HgIn4P4S (space group I-4), temperature: 300 by Boltzmann equation in r²SCAN → κl,avg (300 K, phonon BTE, r2SCAN) 5.70 W/(m·K), κ_lat along the lowest-conductivity axis (T = 300 K, BTE, r²SCAN) 5.27 W/(m·K), anisotropy factor κ_lat(max)/κ_lat(min) at T = 300 K from the BTE with the r2SCAN meta-GGA 1.12, average phonon linewidth-to-frequency ratio at 300 K from the Boltzmann transport equation with r2SCAN 0.88 %, wave-like tunneling fraction of the lattice thermal conductivity at 300 K from the Boltzmann transport equation with r2SCAN 1.18 %
chalcopyrite silver aluminium sulfide (space group I-42d, no. 122), temperature: 300 by Boltzmann equation in r²SCAN → κl,avg (300 K, phonon BTE, r2SCAN) 1.13 W/(m·K), κ_lat along the lowest-conductivity axis (T = 300 K, BTE, r²SCAN) 1.08 W/(m·K), anisotropy factor κ_lat(max)/κ_lat(min) at T = 300 K from the BTE with the r2SCAN meta-GGA 1.06, average phonon linewidth-to-frequency ratio at 300 K from the Boltzmann transport equation with r2SCAN 4.21 %, wave-like tunneling fraction of the lattice thermal conductivity at 300 K from the Boltzmann transport equation with r2SCAN 15.23 %
BiCuTe2 (space group P3m1, no. 156), temperature: 300 by Boltzmann equation in r²SCAN → κl,avg (300 K, phonon BTE, r2SCAN) 1.18 W/(m·K), lowest directional κL at 300 K (r2SCAN) 0.96 W/(m·K), κph anisotropy (most conductive over least conductive direction) at T = 300 K in r2SCAN 1.36, r2SCAN average phonon linewidth-to-frequency ratio at 300 K 5.1 %, wave-like tunneling fraction of the lattice thermal conductivity at 300 K from the Boltzmann transport equation with r2SCAN 7.40 %
Zn2TeS (space group I-42d), temperature: 300 by Boltzmann equation in r²SCAN → κl,avg (300 K, phonon BTE, r2SCAN) 14.30 W/(m·K), κ_lat along the lowest-conductivity axis (T = 300 K, BTE, r²SCAN) 14.19 W/(m·K), anisotropy factor κ_lat(max)/κ_lat(min) at T = 300 K from the BTE with the r2SCAN meta-GGA 1.02, average phonon linewidth-to-frequency ratio at 300 K from the Boltzmann transport equation with r2SCAN 1.52 %, wave-like tunneling fraction of the lattice thermal conductivity at 300 K from the Boltzmann transport equation with r2SCAN 0.96 %
Al2SiTe (space group I-42d) by Boltzmann equation in r²SCAN → κl,avg (300 K, phonon BTE, r2SCAN) 15.74 W/(m·K), κ_lat along the lowest-conductivity axis (T = 300 K, BTE, r²SCAN) 14.81 W/(m·K), anisotropy factor κ_lat(max)/κ_lat(min) at T = 300 K from the BTE with the r2SCAN meta-GGA 1.09, average phonon linewidth-to-frequency ratio at 300 K from the Boltzmann transport equation with r2SCAN 0.67 %, wave-like tunneling fraction of the lattice thermal conductivity at 300 K from the Boltzmann transport equation with r2SCAN 0.67 %
Mg4ZnSe5 (space group Cmc21, no. 36), temperature: 300 by Boltzmann equation in r²SCAN → κl,avg (300 K, phonon BTE, r2SCAN) 12.03 W/(m·K), lowest directional κL at 300 K (r2SCAN) 10.22 W/(m·K), anisotropy factor κ_lat(max)/κ_lat(min) at T = 300 K from the BTE with the r2SCAN meta-GGA 1.36, average phonon linewidth-to-frequency ratio at 300 K from the Boltzmann transport equation with r2SCAN 0.83 %, wave-like tunneling fraction of the lattice thermal conductivity at 300 K from the Boltzmann transport equation with r2SCAN 1.93 %
SrLaMgTaO6 (space group P21), temperature: 300 by Boltzmann equation in r²SCAN → κl,avg (300 K, phonon BTE, r2SCAN) 3.80 W/(m·K), lowest directional κL at 300 K (r2SCAN) 3.68 W/(m·K), κph anisotropy (most conductive over least conductive direction) at T = 300 K in r2SCAN 1.09, r2SCAN average phonon linewidth-to-frequency ratio at 300 K 2.7 %, wave-like tunneling fraction of the lattice thermal conductivity at 300 K from the Boltzmann transport equation with r2SCAN 12.41 %
PbIn2O5 (space group Pnma, no. 62), temperature: 300 by Boltzmann equation in r²SCAN → κl,avg (300 K, phonon BTE, r2SCAN) 1.92 W/(m·K), lowest directional κL at 300 K (r2SCAN) 1.16 W/(m·K), anisotropy factor κ_lat(max)/κ_lat(min) at T = 300 K from the BTE with the r2SCAN meta-GGA 2.34, average phonon linewidth-to-frequency ratio at 300 K from the Boltzmann transport equation with r2SCAN 5.98 %, wave-like tunneling fraction of the lattice thermal conductivity at 300 K from the Boltzmann transport equation with r2SCAN 22.25 %
Ca2ScNbO6 (space group P21/c, no. 14), temperature: 300 by Boltzmann equation in r²SCAN → κl,avg (300 K, phonon BTE, r2SCAN) 5.00 W/(m·K), lowest directional κL at 300 K (r2SCAN) 4.74 W/(m·K), anisotropy factor κ_lat(max)/κ_lat(min) at T = 300 K from the BTE with the r2SCAN meta-GGA 1.11, average phonon linewidth-to-frequency ratio at 300 K from the Boltzmann transport equation with r2SCAN 2.37 %, wave-like tunneling fraction of the lattice thermal conductivity at 300 K from the Boltzmann transport equation with r2SCAN 14.39 %
Cd4Se3S (space group I-42m), temperature: 300 by Boltzmann equation in r²SCAN+rVV10 → κl,avg (300 K, phonon BTE, r2SCAN) 5.68 W/(m·K), κ_lat along the lowest-conductivity axis (T = 300 K, BTE, r²SCAN) 5.66 W/(m·K), anisotropy factor κ_lat(max)/κ_lat(min) at T = 300 K from the BTE with the r2SCAN meta-GGA 1.01, average frequency-normalised phonon broadening at 300 K from r2SCAN including dispersion interactions 2.4 %
GaAlO3 (space group R-3), temperature: 300, grain: 20 by Boltzmann equation in r²SCAN → κl,avg (300 K, phonon BTE, r2SCAN) 15.92 W/(m·K), κ_lat along the lowest-conductivity axis (T = 300 K, BTE, r²SCAN) 15.14 W/(m·K), anisotropy factor κ_lat(max)/κ_lat(min) at T = 300 K from the BTE with the r2SCAN meta-GGA 1.15, average phonon linewidth-to-frequency ratio at 300 K from the Boltzmann transport equation with r2SCAN 1.26 %, wave-like tunneling fraction of the lattice thermal conductivity at 300 K from the Boltzmann transport equation with r2SCAN 2.87 %, direction-averaged κL (r2SCAN, 300 K, 20 nm grains) 5.67 W/(m·K)
MgAl10O16 (space group Cm, no. 8), temperature: 300 by Boltzmann equation in r²SCAN → κl,avg (300 K, phonon BTE, r2SCAN) 22.91 W/(m·K), κ_lat along the lowest-conductivity axis (T = 300 K, BTE, r²SCAN) 18.69 W/(m·K), anisotropy factor κ_lat(max)/κ_lat(min) at T = 300 K from the BTE with the r2SCAN meta-GGA 1.37, r2SCAN average phonon linewidth-to-frequency ratio at 300 K 0.8 %, wave-like tunneling fraction of the lattice thermal conductivity at 300 K from the Boltzmann transport equation with r2SCAN 3.32 %